Calculated properties

InGa3Sb2As2 in Amm2 | PET-OMat-S (machine-learned potential) | isotropic aggregate VP: 4.024 km/s | transverse elastic wave velocity in the polycrystal: 2.311 km/s | Debye temperature (elastic): 250.5 K